Computed values

Calculations on CH3CH(ads) → CH3C(ads) + H(ads) on the Rh(100) surface with rev-vdW-DF2 (remark: this method missed its lab check) yield an activation energy (Ea) relative to the adsorbed reactant state of 0.03 eV.